Computed values

isolated system of one neutral scandium atom and one neutral gold atom, lowest state identified, spin-unrestricted SCF / scalar-relativistic Hartree-Fock (remark: unlike r2SCAN's) / difference between the numbers of majority- and minority-spin electrons at 0.3 Å 0.00 / difference between the numbers of majority- and minority-spin electrons at 0.45 Å 4
an isolated pair of neutral Xe and La atoms, lowest electronic state found, spin-unrestricted / scalar-relativistic PBE0 (remark: unlike r2SCAN's) / difference between the numbers of majority- and minority-spin electrons at 0.9 Å 1 / difference between the numbers of majority- and minority-spin electrons at 1.4 Å 1 / difference between the numbers of majority- and minority-spin electrons at 3 Å 1 / difference between the numbers of majority- and minority-spin electrons at 3.25 Å 1 / difference between the numbers of majority- and minority-spin electrons at 3.5 Å 1 / difference between the numbers of majority- and minority-spin electrons at 3.75 Å 1
an isolated pair of neutral He and Hg atoms, lowest electronic state found, spin-unrestricted / scalar-relativistic r2SCAN / difference between the numbers of majority- and minority-spin electrons at 0.35 Å 2 / difference between the numbers of majority- and minority-spin electrons at 0.4 Å 2 / difference between the numbers of majority- and minority-spin electrons at 0.45 Å 0.00 / difference between the numbers of majority- and minority-spin electrons at 0.5 Å 0.00 / difference between the numbers of majority- and minority-spin electrons at 0.6 Å 0.00 / difference between the numbers of majority- and minority-spin electrons at 0.7 Å 0.00
an isolated pair of neutral He and B atoms, lowest electronic state found, spin-unrestricted / scalar-relativistic r2SCAN / difference between the numbers of majority- and minority-spin electrons at 0.6 Å 3 / difference between the numbers of majority- and minority-spin electrons at 0.7 Å 3 / difference between the numbers of majority- and minority-spin electrons at 0.8 Å 3 / difference between the numbers of majority- and minority-spin electrons at 0.9 Å 3 / difference between the numbers of majority- and minority-spin electrons at 1 Å 1 / difference between the numbers of majority- and minority-spin electrons at 1.1 Å 1